Simulation summary

r²SCAN predicts that Nb on Zr's site next to Sc on Zr's site in monoclinic ZrO2 (space group P21/c) (in its lowest form at each charge) (remark: not checked against measurements) has a lowest principal elastic dipole moment at charge 0 (positive sign: defect expands the lattice) of -8.1 eV, an intermediate principal elastic dipole component, charge 0 (sign convention: positive = expansive) of -5.6 eV and a maximum eigenvalue of the elastic dipole tensor P_ij for q = 0 (positive = expansive) of -4.1 eV. LC-ωPBE-D3(BJ)/SMD//B3LYP-D4 gives the aqueous cleavage of the Si-N bond of SiF3-NHSiF3 (a cluster model of silicon nitride) by HF (3 further explicit waters, etchant at 1 mol/L, associative path) (remark: this method missed its lab check) a ΔG‡ of TS4 measured from the separated reactants at 25 °C (Si–N scission and H transfer) of -17.2 kJ mol⁻¹ and a G_rel of the product complex (25 °C, reference: infinitely separated reactants) of -35.3 kJ mol⁻¹. HSE06 gives Zn-on-Hf substitutional defect near the amorphous HfO2/amorphous InGa3Zn2O8 heterointerface (2.5 Å into the amorphous HfO2 from interface 2, at a site bonded to 6 O) (remark: one site in one model; a metastable level; includes a wider rearrangement of the stack; involves a charge at which the stack's own anions bond to each other; not converged with the cell's size; this method missed its lab check) a (0/-1) charge transition level above the VBM of amorphous InGa3Zn2O8 of 2.38 eV, a depth of the (0/-1) defect level below the conduction band edge of amorphous InGa3Zn2O8 of 0.48 eV, a (0/-1) charge transition level above the VBM of amorphous HfO2 of 2.29 eV and a depth of the (0/-1) defect level below the conduction band edge of amorphous HfO2 of 3.26 eV. r²SCAN+rVV10 gives an O vacancy close to the SiO2/Al0.25Ga0.75N interface for the two polar orientations of Al0.25Ga0.75N (1.1 Å into the amorphous SiO2 from interface 2, the N face, (000-1), of Al0.25Ga0.75N against SiO2, total charge 0, reaction: Si-Si + H2O → Si-OH + H-Si) (remark: one path at one site in one model; the bonds that change differ from those named; an end point may not be fully relaxed; more than one step, with one saddle converged; the reactants have a lower arrangement; not checked against measurements) an energy barrier from the initial state to the transition state of 1.66 eV. PBEsol on HSE06 geometries predicts that the complex formed by a La dopant on a Hf site and an Y dopant on a Hf site in monoclinic HfO2 (space group P2_1/c) (charge -1, spin 1/2, about C1 symmetry) (remark: this charge is never the stable one) has a N↑ − N↓ summed over all Hf atoms of -0.01 electrons, a N↑ − N↓ summed over all La atoms of 0.04 electrons, a N↑ − N↓ summed over all O atoms of 0.97 electrons and a N↑ − N↓ summed over all Y atoms of -0.01 electrons. r²SCAN on r²SCAN+rVV10 geometries gives one Ar atom in Sc2O3 glass (at one cell's lowest site, centred 1.22 Å from the nearest atom of the undisturbed glass, closest contact Ar to O 2.65 Å) (remark: not checked against measurements; a learned potential made the glass; bonds of the glass change) an insertion energy (from the gas phase, negative when bound) of 2.24 eV. ωB97M-V/SMD//B3LYP-D4 predicts that Ga-O bond breaking by aqueous H2O2 in the Ga(OH)2(H2O)-OSi(OH)3 cluster model of Ga silicate without splitting the etchant's O-O bond (3 further explicit waters, etchant at 1 mol/L, a path on which the metal first binds the new group) (remark: this method missed its lab check; includes the metal's uptake of water; the metal may hold too few waters; forms with a further bridge, which can be much lower, were left out) has a ΔG of INT3 vs. separated reactants (bond intact, new ligand other than H2O on the metal, 25 °C) of 19.2 kJ mol⁻¹, a Gibbs free energy of the fourth transition state (Ga-O bond cleavage) relative to the separated reactants at 25 °C of 37.2 kJ mol⁻¹ and a G_rel of the product complex (25 °C, reference: infinitely separated reactants) of 14.8 kJ mol⁻¹. PBEsol predicts that the band of the bend of CH bonded to two C and Mo (mixed with the bend of CH bonded to two C and two Mo; the 2nd highest in wavenumber of 6 such; one mode per cell) at the reacting site after the step aniline → NHPh* + H* (aniline dissociates at a bond to H) on clean Mo(110) surface (1.1 nm² cell) (remark: such values missed their lab check in r2SCAN+rVV10; the product may have lower forms) has a wave number (harmonic) of 1201 1/cm. transition-state theory with Eckart tunneling on PBE0-D3(BJ)//ωB97X-D3(BJ) predicts that the gas-phase reaction Rh(hfac)(CO)2 + HCl → RhH(hfac)Cl(CO)2 (hfac: hexafluoroacetylacetonate) (remark: the same calculation in ωB97M-V missed its lab check on rates; may be far slower at low pressure) has a decadic logarithm of the reaction rate constant in cm³ per molecule per second at 100 °C in the high-pressure limit of -25.3, a decadic logarithm of the reaction rate constant in cm³ per molecule per second at 200 °C in the high-pressure limit of -22.7, a decadic logarithm of the reaction rate constant in cm³ per molecule per second at 300 °C in the high-pressure limit of -21.0 and a decadic logarithm of the reaction rate constant in cm³ per molecule per second at 400 °C in the high-pressure limit of -19.8. RPA@PBEsol//r²SCAN+rVV10 predicts that the reaction HF(g) → HF(surface, split or whole) on HF-adsorbed rutile GeO2(110) (surface density 1.9 HF nm⁻², no preadsorbed species) (1.07 nm² cell) (remark: not checked against measurements; sensitive to the slab's thickness) has a mean ΔE_rxn from zero up to this coverage of -1.72 eV. PBEsol gives zinc blende Al0.67Sc0.33N with Mg on 4.17% of the cation sites and Si on 4.17% of the cation sites (stress-free, one quasi-random Al28Sc16Si2Mg2N48 cell) (remark: not checked against measurements) an a-axis lattice parameter of 4.536 angstrom. collision-limit rate theory on CCSD(T)//ωB97X-D3(BJ) predicts that the metathesis reaction HfH3I + BH3 → HfH4 + BH2I in the gas phase (remark: not checked against measurements; no saddle was found, and the real rate may be far lower; the pair may be trapped as a complex) has an upper limit to log₁₀ k at 100 °C (high-pressure limit, k in cm³ molecule⁻¹ s⁻¹) of -28.4, an upper limit to log₁₀ k at 200 °C (high-pressure limit, k in cm³ molecule⁻¹ s⁻¹) of -24.4, an upper limit to log₁₀ k at 300 °C (high-pressure limit, k in cm³ molecule⁻¹ s⁻¹) of -21.8 and an upper limit to log₁₀ k at 400 °C (high-pressure limit, k in cm³ molecule⁻¹ s⁻¹) of -20.0. HSE06 ΔSCF predicts that an N atom (bonded to 3 Si at 1.70 to 1.86 Å; 1.9 Å from the defect's centre; 3.6 Å into the amorphous Si3N4 from the interface at the N face (000-1) of Al0.25Ga0.75N) at a Si dangling bond (backed by three N) (charge -1; 5.2 Å into the amorphous Si3N4 from the interface at the N face (000-1) of Al0.25Ga0.75N) in a stack of Si3N4/Al0.25Ga0.75N (polar faces) (remark: atoms' shifts narrowly missed their lab check; one small model of the interface; includes this model's interface dipole) has a N 1s XPS chemical shift relative to the average binding energy inside defect-free Al0.25Ga0.75N of -1.32 eV. harmonic transition-state theory on optB88-vdW//rev-vdW-DF2 gives the reaction MoOCl4* → MoOCl3* + Cl* on Si-terminated tetragonal MoSi2(112) precovered with 16.9 Si per nm² (1.24 nm² cell) (remark: the same calculation in rev-vdW-DF2 missed its lab check on clean surfaces' barriers; the surface itself rearranges; the layer rearranges into a lower form than its reference; the layer has a lower arrangement that the search missed; the barrier may be too high, as the path starts above the reactants' lowest state; the saddle has no imaginary mode on a rigid slab; counts from the reactant's rearranged layer; the saddle is mainly another motion than the bond's breaking; may be too fast, as any rise to the separated fragments isn't counted) a log10(k_f/s⁻¹) at 200 °C of 10.8, a log10(k_f/s⁻¹) at 300 °C of 11.3 and a log10(k_f/s⁻¹) at 400 °C of 11.6. optB88-vdW//rev-vdW-DF2 predicts that Al(hfac)I2 adsorbed on Al/Cu-terminated η2-CuAl(001) (axes b < c < a) (hfac: hexafluoroacetylacetonate) (remark: the same calculation in rev-vdW-DF2 missed its lab check on binding energies) has a G_ads (harmonic), 10 Pa, 200 °C of -1.72 eV, a G_ads (harmonic), 10 Pa, 300 °C of -1.41 eV and a G_ads (harmonic), 10 Pa, 400 °C of -1.10 eV. RPBE on rescaled rev-vdW-DF2 geometries predicts that sub-surface interstitial H below Ni(111) in its ferromagnetic state (the most weakly bound atom of an adsorbed layer of 10.5 H atoms/nm² (5 per cell), with the others left on the surface, most stable site 2.15 to 4.3 Å deep) (remark: the same calculation in rev-vdW-DF2 missed its lab check on pure metals) has a relative energy vs. surface H of 0.60 eV. rev-vdW-DF2 predicts that a single Ga atom adsorbed on monolayer MoSe2 (remark: the same calculation in r2SCAN+rVV10 missed its lab check on barriers) has a surface migration energy by the hopping mechanism, easiest direction of 0.133 eV. RPBE ΔSCF on r²SCAN+rVV10 geometries predicts that a surface Ti atom (bonded to 5 N, and to Cl of the adsorbate; level with the adsorbate-free surface's top heavy atom) beside reacted SiH3Cl (split into SiH3 (on N and Ti) and Cl (on Ti)) on clean TiN(100) (coverage 0.86 per nm²) (remark: its lab check passed, but had no case like this; other products may be lower) has a Ti 2p3/2 chemical shift referenced to the substrate's own Ti 2p3/2 line of 0.15 eV. LAK on r²SCAN geometries gives an O atom (bonded to 3 In and 1 Ga; 3.30 Å from the defect) at an O vacancy (charge 0; the missing O was bonded to 2 In and 2 Ga; nearest metals Ga at 1.6 Å, In at 2.1 Å, Ga at 2.2 Å, In at 2.4 Å and Ga at 3.4 Å) in amorphous In-Ga mixed oxide with a molar In-to-Ga ratio of 2:1 (remark: such values missed their lab check; a learned potential made the glass; the structure isn't a minimum in HSE06) a ¹⁷O quadrupole coupling C_Q (eQV_zz/h) of -2.83 MHz. HSE06 (partly with r²SCAN force constants) + T-matrix and Boltzmann transport gives a B interstitial in wurtzite GaN (charge +1, no free-carrier scattering, 1e20 defects/cm³, 300 K, relaxation-time approximation) (remark: the same calculation in r2SCAN missed its lab check on dopants that give free carriers; the defect's scattering is probably a little low) a 50% accumulation frequency of the lattice thermal conductivity of 2.1 THz and a phonon mean free path ℓ at which the normalised accumulated κ is 50% of 900 nm. r²SCAN+rVV10 gives the reaction N(surface) + O2(g) → 2 O(surface) + 1/2 N2(g) on originally bare ZrN(100) in which 9.5 N per nm² were replaced by 2 O apiece (0.84 nm² cell) (remark: not checked against measurements; a rebuilt layer, which a real surface needn't reach; the slab may be too thin) a mean ΔE_rxn from zero up to this coverage of -7.03 eV. ωB97X-D3(BJ) predicts that gaseous P(NHMe)3 (name: tris(methylamino)phosphine) has a zero-point vibrational energy of 4.537 eV. optB88-vdW//rev-vdW-DF2 gives the reaction Zr(MeCp)2(CH3)* → Zr(MeCp)2* + CH3* on Al-terminated D023-ZrAl3(110) (remark: this method puts whole depositions too far uphill) a surface reaction energy ΔE, each adsorbate in its own cell of 0.02 eV. r²SCAN+rVV10 predicts that polar orthorhombic (Pca21) HfO2 with Tb on 6.25% of the cation sites and compensating vacancies on 1.56% of the O sites (stress-free, one quasi-random Hf30Tb2O63 cell, uniform polarization reversal with oxygen crossing the cation planes, through Pbcm) has an average displacement of the anions with respect to the cations of 0.700 angstrom and a path-averaged effective charge of an anion of -2.04 e.